Simulation summary

crystal, symmetry, theory, result
(SF6)(SeF6)7, R-3, HSE06+D3, total magnetic moment per atom 0.00 μB/atom
Ca7Sn3O2, Cmmm, hybrid DFT (HSE06), computed bandgap energy 0.00 eV